Crystal	System	Functional	Remark	Result
near-interface oxygen vacancy at SiO₂/4H-SiC(11-20)	0.0 Å into the amorphous SiO2 from interface 1, total charge 0, reaction: Si-Si + H2 → Si-H + H-Si	HISS + transition-state theory with a kT/h prefactor	one path at one site in one model; may include a change elsewhere in the stack; the reactants have a lower arrangement; not checked against measurements	log10 of the zero-point-corrected forward rate per second (at 125 °C) -12.8; log10 of the zero-point-corrected forward rate per second (at 400 °C) -2.0
HfO₂ on SiO₂ on Si(110)	Si dangling bond (backed by three Si, a centre of the Pb family) near the interface, 0.9 Å into the Si from interface 1, the upper (110) face of Si against SiO2, total charge 0, reaction: Si• + H2 → Si-H + H	HISS + transition-state theory with a kT/h prefactor	one path at one site in one model; the released atom ends up bonded, not free; the same calculation in HSE06 missed its lab check	log10 of the zero-point-corrected forward rate per second (at 125 °C) -2.3; log10 of the zero-point-corrected forward rate per second (at 400 °C) 4.2; log10 of the zero-point-corrected reverse rate per second (at 125 °C) 3.6; log10 of the zero-point-corrected reverse rate per second (at 400 °C) 7.6
near-interface regular oxygen atom, a-HfO₂ on a-In₃GaZn₂O₈	6.4 Å into the amorphous In3GaZn2O8 from interface 1, total charge +1, reaction: O-H → H on another O, sought towards the channel's middle	r2SCAN + transition-state theory with a kT/h prefactor	one path at one site in one model; may include a change elsewhere in the stack; not checked against measurements	log10 of the zero-point-corrected forward rate per second (at 125 °C) 10.7; log10 of the zero-point-corrected forward rate per second (at 400 °C) 11.8
a Si dangling bond (backed by three O) near the interface of nitrided SiO2 on Si0.75Ge0.25(110) strained to Si	6.1 Å into the amorphous SiO2 from interface 1, total charge 0, reaction: Si• + H2 → Si-H + H	r2SCAN+rVV10 + transition-state theory with a kT/h prefactor	one path at one site in one model; the same calculation in HSE06 missed its lab check	log10 of the zero-point-corrected forward rate per second (at 125 °C) 8.6; log10 of the zero-point-corrected forward rate per second (at 400 °C) 10.6
regular Al-O bond near the interface of Al2O3 on cation-terminated In0.5Ga0.5As(001)	1.3 Å into the amorphous Al2O3 from interface 1, the upper cation-terminated (001) face of In0.5Ga0.5As against Al2O3, total charge 0, reaction: among the atoms of Al-O + H2, a step that breaks Ga-O, O-Al, O-Al and H-H and forms Ga-H, In-O and O-H	RPBE + transition-state theory with a kT/h prefactor	one path at one site in one model; a more direct path may be much lower; the start differs between HSE06 and r2SCAN; not checked against measurements	log10 of the zero-point-corrected forward rate per second (at 125 °C) -8.5; log10 of the zero-point-corrected forward rate per second (at 400 °C) 0.5
unbroken, regular In-O bond in the vicinity of the a-SiO₂-on-a-InGaZnO₄ interface (model no. 2)	0.4 Å into the amorphous SiO2 from interface 1, total charge 0, reaction: In-O + H2O → In-OH + H-O	r2SCAN+rVV10 + transition-state theory with a kT/h prefactor	one path at one site in one model; the bonds that change differ from those named; an end point may not be fully relaxed; the start differs between HSE06 and r2SCAN; not checked against measurements	log10 of the zero-point-corrected forward rate per second (at 125 °C) -5.1; log10 of the zero-point-corrected forward rate per second (at 400 °C) 2.5
a regular In-O bond near the interface of amorphous Al2O3 on bixbyite In2O3(001)	0.6 Å into the bixbyite In2O3 from interface 2, total charge 0, reaction: In-O + H2O → In-OH + H-O	r2SCAN+rVV10 + transition-state theory with a kT/h prefactor	one path at one site in one model; the reactants have a lower arrangement; not checked against measurements	log10 of the zero-point-corrected forward rate per second (at 125 °C) 6.3; log10 of the zero-point-corrected forward rate per second (at 400 °C) 9.2
three-coordinated Ge defect (2 × Ge, 1 × O neighbors) near the interface of Ge(001) with GeO₂	0.9 Å into the Ge from interface 1, total charge 0, reaction: Ge• + H2 → Ge-H + H	RPBE + transition-state theory with a kT/h prefactor	one path at one site in one model; the released atom ends up bonded, not free; not checked against measurements	log10 of the zero-point-corrected forward rate per second (at 125 °C) -3.6; log10 of the zero-point-corrected forward rate per second (at 400 °C) 3.4